Simulation summary

Ga$_{4}$Si (gallium silicide) in I4/m
functional: HISS
lowest optical phonon frequency at Γ (imaginary shown as negative): 53.89 cm^-1

Cs$_{3}$NaW$_{2}$O$_{8}$ (cesium sodium tungsten oxide) in P$\bar{3}$m1
functional: GGA-PBEsol
ΔE$_{f}$: -2.22 eV per atom

LaAgCdSb2 in P3m1, +3% shear strain between [11-20] and [1-100]
functional: GGA-PBEsol
remark: without LO-TO splitting
maximum zone-center phonon frequency (no LO-TO splitting): 149 cm^-1

PdPb$_{2}$ intermetallic in I4/mcm
functional: PET-MAD-S 1.6 (machine-learned potential)
remark: without LO-TO splitting
maximum zone-center phonon frequency (no LO-TO splitting): 134 cm^-1

Zn$_{2}$GeSiSb$_{4}$ in I$\bar{4}$
functional: GGA-PBEsol
lowest optical phonon frequency at Γ (imaginary shown as negative): 49.87 cm^-1
mean phonon thermal conductivity κ$_{ph}$ at a temperature of 300 K: 14.39 W/(m K)
lattice contribution to the thermal conductivity normal to the c axis at room temperature: 14.52 W/(m K)
c-axis lattice thermal conductivity at room temperature: 14.12 W/(m K)
lattice thermal conductivity (κ$_{xx}$ + κ$_{yy}$ + κ$_{zz}$)/3 at room temperature with one isotope per element: 14.72 W/(m K)

Ba2Sn3O8 in C2/m
functional: r2SCAN+D3(BJ)-ATM
ΔE$_{f}$: -2.32 eV per atom

Hg$_{2}$SiSeS$_{3}$ in P1
functional: GGA-PBEsol
computed energy band gap: 1.05 eV

TiPtSi (titanium platinum silicide) in F$\bar{4}$3m, (001) in-plane biaxial strain of -0.5%
functional: PET-MAD-S 1.6 (machine-learned potential)
energy relative to the unstrained structure: 0.678 meV per atom
average in-plane stress (tensile positive): -1.213 GPa

SnGeSi$_{6}$ in Pmm2, pressurized to 1 GPa
functional: HSE
largest Ge–ligand distance in the first coordination shell: 2.406 Å
dilatation ΔV/V: -1.135 %

LiICl$_{2}$ in P6$_{3}$/mmc
functional: PBEsol+D3(BJ)
V/N: 25.0 Å³/atom

TiWRhAl3 in Amm2
functional: r²SCAN
ΔE$_{f}$: -0.47 eV per atom

In$_{3}$AsS$_{2}$ in Immm
functional: r²SCAN
electronic density of states near the Fermi level (within about 0.2 eV): 0.253 states/eV per atom

InBr2Cl in P1
functional: HSE
computed minimum direct energy gap: 4.072 eV

Ba$_{2}$GaSi$_{3}$ (barium gallium silicide) in Pmm2
functional: r2SCAN+SOC
ΔE$_{f}$: -0.48 eV per atom

Y$_{2}$Au$_{2}$Sn intermetallic in Immm
functional: HSE
computed energy band gap: 0.00 eV

NaSrP (sodium strontium phosphide) in P$\bar{6}$2m, constrained to the NaBaP lattice
functional: GGA-PBEsol
computed energy band gap: 0.94 eV